formula; symmetry; system; theory; remark; result
β-Si3N4; -; pair made of an oxygen interstitial defect and a hydrogen interstitial defect (O_i–H_i), net spin 1 μB at charge 0 and 0 μB at charge -1, in a metastable form at charge 0; DFT-HSE06; "one charge is never the lowest (negative U); from an extrapolated curve; such values missed their lab check"; "relaxation energy (charge 0, from the geometry of charge -1) 1.29 eV; Huang Rhys factor (charge 0, from the geometry of charge -1) 28"
monoclinic ZnGaInO4; P2/m; pair made of a hydrogen interstitial defect and a gallium vacancy (H_i–V_Ga), with its cations ordered, net spin 1 μB at charge +1 and 0 μB at charge 0; DD-r²SCAN; "one charge is never the lowest (negative U); such values missed their lab check"; "relaxation energy (charge +1, from the geometry of charge 0) 1.38 eV; Huang Rhys factor (charge +1, from the geometry of charge 0) 37; effective phonon energy (charge +1, along the +1/0 configuration coordinate) 34 meV; relaxation energy (charge 0, from the geometry of charge +1) 1.60 eV; Huang Rhys factor (charge 0, from the geometry of charge +1) 43; effective phonon energy (charge 0, along the +1/0 configuration coordinate) 34 meV"
monoclinic HfO2; -; pair made of an oxygen vacancy and a substitutional zirconium impurity at the hafnium site (V_O–Zr_Hf), on the O site with 4 Hf neighbours at a mean 2.20 Å, net spin 1 μB at charge +1 and 0 μB at charge 0, in a metastable form at charge +1; DD-r²SCAN; such values missed their lab check; "relaxation energy (charge +1, from the geometry of charge 0) 0.99 eV; Huang Rhys factor (charge +1, from the geometry of charge 0) 29; effective phonon energy (charge +1, along the +1/0 configuration coordinate) 28 meV; relaxation energy (charge 0, from the geometry of charge +1) 0.99 eV; Huang Rhys factor (charge 0, from the geometry of charge +1) 28; effective phonon energy (charge 0, along the +1/0 configuration coordinate) 28 meV"
wurtzite GaN; P63mc; Hg on Ga's site, net spin 2 μB at charge +1 and 1 μB at charge 0; HISS; such values missed their lab check; "relaxation energy (charge +1, from the geometry of charge 0) 0.49 eV; Huang Rhys factor (charge +1, from the geometry of charge 0) 23; effective phonon energy (charge +1, along the +1/0 configuration coordinate) 16 meV; relaxation energy (charge 0, from the geometry of charge +1) 0.66 eV; Huang Rhys factor (charge 0, from the geometry of charge +1) 26; effective phonon energy (charge 0, along the +1/0 configuration coordinate) 21 meV"
diamond cubic Si; Fd-3m; substitutional rhenium (Re_Si), net spin 2 μB at charge +1 and 1 μB at charge 0; DD-r²SCAN; such values missed their lab check; "relaxation energy (charge +1, from the geometry of charge 0) 0.05 eV; Huang Rhys factor (charge +1, from the geometry of charge 0) 1.5; effective phonon energy (charge +1, along the +1/0 configuration coordinate) 35 meV; relaxation energy (charge 0, from the geometry of charge +1) 0.06 eV; Huang Rhys factor (charge 0, from the geometry of charge +1) 1.5; effective phonon energy (charge 0, along the +1/0 configuration coordinate) 37 meV"
4H-SiC; -; boron interstitial defect (B_i), net spin 0 μB at charge +3 and 1 μB at charge +2, in a metastable form at charge +3; DFT-r2SCAN; such values missed their lab check; "relaxation energy (charge +3, from the geometry of charge +2) 0.52 eV; Huang Rhys factor (charge +3, from the geometry of charge +2) 6.6; effective phonon energy (charge +3, along the +3/+2 configuration coordinate) 73 meV; relaxation energy (charge +2, from the geometry of charge +3) 0.48 eV; Huang Rhys factor (charge +2, from the geometry of charge +3) 6.2; effective phonon energy (charge +2, along the +3/+2 configuration coordinate) 71 meV"
monoclinic ZrO2; P21/c; zirconium vacancy (V_Zr), net spin 1 μB at charge -3 and 0 μB at charge -4; HISS; "one charge is never the lowest (negative U); such values missed their lab check"; "relaxation energy (charge -3, from the geometry of charge -4) 1.63 eV; Huang Rhys factor (charge -3, from the geometry of charge -4) 39; effective phonon energy (charge -3, along the -3/-4 configuration coordinate) 38 meV; relaxation energy (charge -4, from the geometry of charge -3) 1.79 eV; Huang Rhys factor (charge -4, from the geometry of charge -3) 41; effective phonon energy (charge -4, along the -3/-4 configuration coordinate) 40 meV"
alpha-quartz SiO2; P3221; interstitial Si, net spin 0 μB at charge +2 and 1 μB at charge +1, in a metastable form at charge +1; DD-r²SCAN; such values missed their lab check; "relaxation energy (charge +2, from the geometry of charge +1) 1.43 eV; relaxation energy (charge +1, from the geometry of charge +2) 2.12 eV"
zincite (ZnO); -; oxygen divacancy (V_O–V_O), net spin 1 μB at charge +3 and 0 μB at charge +2; DFT-HSE06; "one charge is never the lowest (negative U); the pair isn't bound at some charges; such values missed their lab check"; "relaxation energy (charge +3, from the geometry of charge +2) 0.99 eV; Huang Rhys factor (charge +3, from the geometry of charge +2) 63; effective phonon energy (charge +3, along the +3/+2 configuration coordinate) 13 meV; relaxation energy (charge +2, from the geometry of charge +3) 1.07 eV; Huang Rhys factor (charge +2, from the geometry of charge +3) 49; effective phonon energy (charge +2, along the +3/+2 configuration coordinate) 19 meV"
wurtzite AlN; P63mc; nitrogen-on-aluminum antisite (N_Al), net spin 1 μB at charge +3 and 0 μB at charge +2, in a metastable form at charge +2; DFT-r2SCAN; "one charge would lose its carrier to a band; such values missed their lab check"; relaxation energy (charge +2, from the geometry of charge +3) 1.11 eV
zinc-blende InP; F-43m; substitutional gallium impurity at the phosphorus site (Ga_P), net spin 2 μB at charge +2 and 3 μB at charge +1; DFT-HSE06; "one charge is never the lowest (negative U); the same atoms are lower as another defect; the spin is unsure; from an extrapolated curve; such values missed their lab check"; "relaxation energy (charge +2, from the geometry of charge +1) 0.29 eV; Huang Rhys factor (charge +2, from the geometry of charge +1) 31"
diamond-cubic Ge; Fd-3m; substitutional titanium (Ti_Ge), net spin 1 μB at charge -1 and 2 μB at charge -2, in a metastable form at charge -1; DFT-r2SCAN; "it has rearranged away from the named sites; a lower state was found; one charge would lose its carrier to a band; this level is far from its measurements; such values missed their lab check"; "relaxation energy (charge -1, from the geometry of charge -2) 0.05 eV; Huang Rhys factor (charge -1, from the geometry of charge -2) 4.7; effective phonon energy (charge -1, along the -1/-2 configuration coordinate) 12 meV; relaxation energy (charge -2, from the geometry of charge -1) 0.04 eV; Huang Rhys factor (charge -2, from the geometry of charge -1) 4.2; effective phonon energy (charge -2, along the -1/-2 configuration coordinate) 11 meV"